With HSE06, we obtain for calcite-type ScBO₃ a net magnetization of 0.00 μB per atom.